| Formula | Space group | Case | Functional | Remark | Result |
|---|---|---|---|---|---|
| RhSr3N3 | P63/m, No. 176 | neutral nitrogen vacancy (V(N)), relative to the pure elements, supercell of 28 atoms | TM | doubtful: it includes the strain energy of another functional's geometry | energy of formation 1.16 eV |
| RuLaNAs (100) surface | P4/nmm, No. 129 | 6.1 Å thick film | DFT (r2SCAN) | - | mean nearest-neighbor separation 2.112 Å; separation of the film's two opposite outermost atomic planes 4.296 Å; minimum nearest-neighbour distance 1.892 Å |
| Cu3FeZr4 | P4/mmm, No. 123 | - | DFT-PBEsol | - | lattice parameter a 3.183 Å; c-axis length 13.00 Å; theoretical density 7.710 g/cc; mean nearest-neighbor separation 2.766 Å; minimum nearest-neighbour distance 2.718 Å |
| Sn2Ca2AsP | P4mm, No. 99 | - | DFT-PBEsol | - | B0 48 GPa |